DFT results

compound  system  functional  remark  result
gas-phase dissociative ionization e⁻ + RhCp(NMe3) → RhCp + NMe3⁺ + 2 e⁻  -  PBE0-D3(BJ)//ωB97X-D3(BJ)  not checked against measurements  thermodynamic energy threshold E$_{thr}$ at 0 K 8.69 eV
N dangling bond (backed by two Al and one Ga) near the interface of Si$_{3}$N$_{4}$ on the polar faces of Al$_{0.25}$Ga$_{0.75}$N  0.8 Å into the Al0.25Ga0.75N from interface 2, the N face, (000-1), of Al0.25Ga0.75N against Si3N4, total charge 0, reaction: N-H + H′2 → N-H′ + HH′  HISS  one path at one site in one model; an end point may not be fully relaxed; more than one step, with one saddle converged; not checked against measurements  transition state (TS) energy with the non-interacting neutral passivated defect and H$_{2}$ gas molecule as the reference 1.45 eV